Simulation summary

| Formula | System | Method | Remark | Result |
|---|---|---|---|---|
| Cu2O(100) with 5.6 bridging OH per nm² (a model of copper's native oxide) | reaction O-H* + HfCl4 → O-HfCl3* + HCl at a full inhibitor layer of (dimethylamino)trimethylsilane (bound by SiMe3(NMe2) + H* → SiC3H9* + C2H7N; 2.8 per nm²), less one molecule per cell,, 1.43 nm² cell, gas at 10 Pa | transition-state theory on HSE06-D3(BJ)//r2SCAN+rVV10 | not checked against measurements; with estimated vibrations | Arrhenius activation energy of the reaction from the adsorbed state at 250 °C 0.99 eV; log10 of the rate constant from the adsorbed state in s⁻¹ at 250 °C 3.6; log10 k_r (reverse reaction, k_r in s⁻¹) at 250 °C 11.0; log10 of the reaction probability at 250 °C 0.0 |
| clean (110) surface of tungsten | reaction HfCl4 → HfCl3* + Cl* at a full inhibitor layer of bis(dimethylamino)dimethylsilane (bound by SiMe2(NMe2)2 → SiC4H12N* + C2H6N*; 1.3 per nm²), 1.48 nm² periodic slab, gas held at 10 Pa | transition-state theory on rev-vdW-DF2//r2SCAN+rVV10 | not checked against measurements; from a constrained structure, not a true saddle; the inhibitors move aside, over an unknown barrier; the top may be a constrained point on the way into the layer; with estimated vibrations | Arrhenius activation energy of the reaction from the adsorbed state at 250 °C 0.29 eV; log10 of the rate constant from the adsorbed state in s⁻¹ at 250 °C 9.4; log10 k_r (reverse reaction, k_r in s⁻¹) at 250 °C 5.2; log10 of the one-way (forward) rate per site in s⁻¹ at 250 °C, with no reverse reaction -0.6 |
| bare Mo(110) | reaction Mo(PhEt)2 → C16H19Mo* + H* (by C-H scission; Mo(PhEt)2 = bis(ethylbenzene)molybdenum) at a full inhibitor layer of (dimethylamino)trimethylsilane (bound by SiMe3(NMe2) → SiC5H14N* + ½ H2; 2.0 per nm²), 1.54 nm² cell, gas at 10 Pa | transition-state theory on optB88-vdW//r2SCAN+rVV10 | not checked against measurements; an unconfirmed saddle; with estimated vibrations | Arrhenius activation energy of the reaction from the adsorbed state at 250 °C 1.16 eV; log10 of the rate constant from the adsorbed state in s⁻¹ at 250 °C 1.3; log10 k_r (reverse reaction, k_r in s⁻¹) at 250 °C 1.1 |
| amorphous TiO2 with 4.1 OH per nm² | reaction O-H* + HfCl4 → O-HfCl3* + HCl, 1.46 nm² cell, gas at 10 Pa | transition-state theory on rev-vdW-DF2//r2SCAN+rVV10 | this method missed its lab check on sticking probabilities; one patch of a glass that a learned potential made; with estimated vibrations | Arrhenius activation energy of the reaction from the adsorbed state at 250 °C 0.44 eV; log10 of the rate constant from the adsorbed state in s⁻¹ at 250 °C 8.8; log10 k_r (reverse reaction, k_r in s⁻¹) at 250 °C 11.0; log10 of the reaction probability at 250 °C 0.0 |
| a-SiO2 (4.1 OH/nm²) | reaction [C4H10O3P]* + Mo(cht)(CO)3 → [C4H10O3P]Mo(cht)(CO)2* + CO (Mo(cht)(CO)3 = tricarbonyl(cycloheptatriene)molybdenum) at a full inhibitor layer of butylphosphonic acid (bound by BuPO3H2 + OH* → PC4H10O3* + H2O; 3.4 per nm²), 1.45 nm² periodic slab, gas held at 10 Pa | transition-state theory on r2SCAN+rVV10 | not checked against measurements; a spectator ligand has slipped on or left its metal; an unconfirmed saddle; one patch of a glass that a learned potential made; the slab has a lower form; with estimated vibrations | Arrhenius activation energy of the reaction from the adsorbed state at 250 °C 1.68 eV; log10 of the pre-exponential factor for the reaction from the adsorbed state in s⁻¹ at 250 °C 12.6; log10 of the rate constant from the adsorbed state in s⁻¹ at 250 °C -3.6; log10 k_r (reverse reaction, k_r in s⁻¹) at 250 °C 8.6; log10 of the reaction probability at 250 °C -17.1 |
| pristine TiN(100) | reaction Ru(tmm)(CO)3 → Ru(tmm)(CO)2* + CO* (Ru(tmm)(CO)3 = tricarbonyl(trimethylenemethane)ruthenium) at a full inhibitor layer of 1-hexyne (bound by BuCCH → C6H9* + ½ H2; 5.6 per nm²), 1.78 nm² periodic slab, gas held at 10 Pa | transition-state theory on r2SCAN+rVV10 | not checked against measurements; a higher saddle may lie on the way; a spectator ligand has slipped on or left its metal; an unconfirmed saddle; its electronic state is in doubt; the inhibitors move aside, over an unknown barrier; with estimated vibrations | Arrhenius activation energy of the reaction from the adsorbed state at 250 °C 2.47 eV; log10 of the pre-exponential factor for the reaction from the adsorbed state in s⁻¹ at 250 °C 11.3; log10 of the rate constant from the adsorbed state in s⁻¹ at 250 °C -12.5; log10 of the one-way (forward) rate per site in s⁻¹ at 250 °C, with no reverse reaction -23.2 |
| bare Cu(111) | reaction RuO4 → RuO3* + O* at a full inhibitor layer of 2,2,6,6-tetramethyl-3,5-heptanedione (enol) (bound by Hthd → C11H19O2* + ½ H2; 1.3 per nm²), 1.48 nm² cell, gas at 10 Pa | transition-state theory on r2SCAN+rVV10 | not checked against measurements; from a constrained structure, not a true saddle; the inhibitors move aside, over an unknown barrier; with estimated vibrations | Arrhenius activation energy of the reaction from the adsorbed state at 250 °C 0.66 eV; log10 of the pre-exponential factor for the reaction from the adsorbed state in s⁻¹ at 250 °C 13.2; log10 of the rate constant from the adsorbed state in s⁻¹ at 250 °C 6.8; log10 k_r (reverse reaction, k_r in s⁻¹) at 250 °C 10.9; log10 of the one-way (forward) rate per site in s⁻¹ at 250 °C, with no reverse reaction 4.3 |
| bare (001) face of TiSi2 in the C54 structure (Strukturbericht notation) | reaction MoCl5 → MoCl4* + Cl* at a full inhibitor layer of acetylacetone (enol) (bound by Hacac → C5H7O2* + H*; 2.6 per nm²), less one molecule per cell,, 1.57 nm² periodic slab, gas held at 10 Pa | transition-state theory on optB88-vdW//r2SCAN+rVV10 | not checked against measurements; from a constrained structure, not a true saddle; the inhibitors move aside, over an unknown barrier; the slab has a lower form; with estimated vibrations | Arrhenius activation energy of the reaction from the adsorbed state at 400 °C 0.36 eV; log10 of the rate constant from the adsorbed state in s⁻¹ at 400 °C 10.5; log10 of the one-way (forward) rate per site in s⁻¹ at 400 °C, with no reverse reaction 4.1 |
| amorphous Al2O3 with 7.2 OH per nm² | reaction O-[C3H9Si]* + Mo(NtBu)2(NMe2)2 → O-Mo(NtBu)2(NMe2)* + [C3H9Si]NMe2 (Mo(NtBu)2(NMe2)2 = bis(tert-butylimido)bis(dimethylamido)molybdenum) at a full inhibitor layer of (dimethylamino)trimethylsilane (bound by SiMe3(NMe2) + H* → SiC3H9* + C2H7N; 2.7 per nm²), 1.11 nm² cell, gas at 10 Pa | transition-state theory on HSE06-D3(BJ)//r2SCAN+rVV10 | not checked against measurements; crowded by its periodic images; one patch of a glass that a learned potential made; the slab has a lower form; with estimated vibrations | Arrhenius activation energy of the reaction from the adsorbed state at 250 °C 2.43 eV; log10 of the rate constant from the adsorbed state in s⁻¹ at 250 °C -13.2 |
| amorphous Si3N4 with 4.3 NH2 and 4.3 NH per nm² | reaction N-H* + Mo(NMe2)4 → N-Mo(NMe2)3* + HNMe2 (Mo(NMe2)4 = tetrakis(dimethylamido)molybdenum) at a full inhibitor layer of acetylacetone (enol) (bound by Hacac + NH2* → C5H7O2* + NH3; 3.4 per nm²), less one molecule per cell,, 1.16 nm² cell, gas at 10 Pa | transition-state theory on HSE06-D3(BJ)//r2SCAN+rVV10 | not checked against measurements; its edge-sharing tetrahedra may be unusually reactive; one patch of a glass that a learned potential made; the slab has a lower form; with estimated vibrations | Arrhenius activation energy of the reaction from the adsorbed state at 250 °C 3.51 eV; log10 of the rate constant from the adsorbed state in s⁻¹ at 250 °C -20.8; log10 of the reaction probability at 250 °C -35.5 |
| a-HfO2 (6.7 OH/nm²) | reaction O-H* + Hf(OtBu)4 → O-Hf(OtBu)3* + tBuOH (Hf(OtBu)4 = tetrakis(tert-butoxo)hafnium) at a full inhibitor layer of trimethoxy(propyl)silane (bound by Si(nPr)(OMe)3 + H* → SiC5H13O2* + CH4O; 2.5 per nm²), less one molecule per cell,, 1.19 nm² periodic slab, gas held at 10 Pa | transition-state theory on HSE06-D3(BJ)//r2SCAN+rVV10 | not checked against measurements; crowded by its periodic images; from a constrained structure, not a true saddle; one patch of a glass that a learned potential made; the top may be a constrained point on the way into the layer; with estimated vibrations | Arrhenius activation energy of the reaction from the adsorbed state at 250 °C 1.25 eV; log10 of the rate constant from the adsorbed state in s⁻¹ at 250 °C -3.3 |
| clean (0001) surface of ruthenium | reaction HfCp2Cl2 → Hf(C5H5)2Cl* + Cl* (HfCp2Cl2 = dichlorobis(cyclopentadienyl)hafnium) at a full inhibitor layer of bis(dimethylamino)dimethylsilane (bound by SiMe2(NMe2)2 → SiC6H17N2* + ½ H2; 1.9 per nm²), less one molecule per cell,, 1.57 nm² periodic slab, gas held at 10 Pa | transition-state theory on optB88-vdW//r2SCAN+rVV10 | not checked against measurements; from a constrained structure, not a true saddle; with estimated vibrations | Arrhenius activation energy of the reaction from the adsorbed state at 250 °C 1.06 eV; log10 of the rate constant from the adsorbed state in s⁻¹ at 250 °C 2.9; log10 k_r (reverse reaction, k_r in s⁻¹) at 250 °C 9.3; log10 of the one-way (forward) rate per site in s⁻¹ at 250 °C, with no reverse reaction 1.0 |
| a-InGaZnO4 (6.9 OH/nm²) | reaction [C6H5N]H* + Hf(NMe2)4 → [C6H5N]Hf(NMe2)3* + HNMe2 (Hf(NMe2)4 = tetrakis(dimethylamido)hafnium) at a full inhibitor layer of aniline (bound by aniline + OH* → C6H6N* + H2O; 4.3 per nm²), 1.16 nm² periodic slab, gas held at 10 Pa | transition-state theory on HSE06-D3(BJ)//r2SCAN+rVV10 | not checked against measurements; a higher saddle may lie on the way; from a constrained structure, not a true saddle; one patch of a glass that a learned potential made; the slab has a lower form; with estimated vibrations | Arrhenius activation energy of the reaction from the adsorbed state at 250 °C 3.41 eV; log10 of the rate constant from the adsorbed state in s⁻¹ at 250 °C -23.2; log10 of the reaction probability at 250 °C -35.1 |
| hydroxylated m-ZrO2(-111) slab carrying 4.5 bridging OH per nm² | reaction O-H* + MoOCl4 → O-MoOCl3* + HCl, 1.33 nm² periodic slab, gas held at 10 Pa | transition-state theory on HSE06-D3(BJ)//r2SCAN+rVV10 | r2SCAN+rVV10 missed its lab check on sticking probabilities; a lower path may exist; includes a rearrangement of the surface | Arrhenius activation energy of the reaction from the adsorbed state at 250 °C 0.39 eV; log10 of the rate constant from the adsorbed state in s⁻¹ at 250 °C 9.1 |
| amorphous MoO3 with an OH density of 4.1 nm⁻², as a model of native Mo oxide | reaction O-H* + Ru(dmbd)(CO)3 → O-Ru(CO)3(dmbd·H)* (Ru(dmbd)(CO)3 = tricarbonyl(2,3-dimethylbutadiene)ruthenium), 1.46 nm² periodic slab, gas held at 10 Pa | transition-state theory on optB88-vdW//r2SCAN+rVV10 | r2SCAN+rVV10 missed its lab check on sticking probabilities; a lower path may exist; a structure isn't fully relaxed; an electron probably moves on adsorption; one patch of a glass that a learned potential made; the path was followed in a higher electronic state | Arrhenius activation energy of the reaction from the adsorbed state at 250 °C 0.75 eV; log10 of the rate constant from the adsorbed state in s⁻¹ at 250 °C 6.3; log10 of the one-way (forward) rate per site in s⁻¹ at 250 °C, with no reverse reaction 1.8 |
| Si(100) (2×1) reconstructed surface with every dimer atom capped by one H | reaction Si-H* + Hf(MeCp)2Me2 → Si-Hf(MeCp)2Me* + CH4 (Hf(MeCp)2Me2 = dimethylbis(methylcyclopentadienyl)hafnium), 1.18 nm² periodic slab, gas held at 10 Pa | transition-state theory on optB88-vdW//r2SCAN+rVV10 | r2SCAN+rVV10 missed its lab check on sticking probabilities; crowded by its periodic images | Arrhenius activation energy of the reaction from the adsorbed state at 250 °C 1.08 eV; log10 of the rate constant from the adsorbed state in s⁻¹ at 250 °C 1.4 |
| bare Co(0001) | reaction Hf(NMe2)4 → Hf(NMe2)3* + NMe2* (Hf(NMe2)4 = tetrakis(dimethylamido)hafnium) at a full inhibitor layer of bis(dimethylamino)dimethylsilane (bound by SiMe2(NMe2)2 → SiC6H17N2* + ½ H2; 0.7 per nm²), 1.47 nm² cell, gas at 10 Pa | transition-state theory on r2SCAN+rVV10 | not checked against measurements; an unconfirmed saddle; the inhibitors move aside, over an unknown barrier; with estimated vibrations | Arrhenius activation energy of the reaction from the adsorbed state at 250 °C 0.45 eV; log10 of the pre-exponential factor for the reaction from the adsorbed state in s⁻¹ at 250 °C 13.1; log10 of the rate constant from the adsorbed state in s⁻¹ at 250 °C 8.8; log10 k_r (reverse reaction, k_r in s⁻¹) at 250 °C 4.4; log10 of the one-way (forward) rate per site in s⁻¹ at 250 °C, with no reverse reaction 4.1 |